Simulation summary

Within HSE06-D3(BJ)//r2SCAN+rVV10, the etch step (*Si)SnF3 + HF(g) → *SiH + SnF4(g) (HF breaking the last Sn-Si back bond; once the site has reacted with 2 F2; Sn in place of the reacting Si atom) on F-Si(100) surface (2×1, 1 F on each dimer atom) (supercell cross-section 1.18 nm²) (remark: not checked against measurements) is found to have an adsorption energy of the pre-reaction complex (negative if exothermic) of -0.34 eV.
Within ωB97M-V//r2SCAN+rVV10, the reaction O-InMe2* + NH3 → O-InMe(NH2)* + CH4 (co-reactant's ligand exchange; following O-H* + InMe3 → O-InMe2* + CH4; the grafted In is bonded to one O and one OH of the surface) on α-cristobalite SiO2(101) terminated by 4.9 non-geminal single silanol groups per nm² (periodic surface cell, 1.63 nm²) (remark: not checked against measurements) is found to have a precursor-state adsorption energy before reaction (negative = bound) of -0.82 eV, an energy of reaction between isolated reactants and isolated products of -0.54 eV, an energy of reaction from isolated reactants to isolated products, at the best site identified of -0.58 eV, a ΔE_rxn from the separated reactants to the adsorbed products, prior to desorption of -0.71 eV and a desorption energy E_des (gaseous product) of 0.17 eV.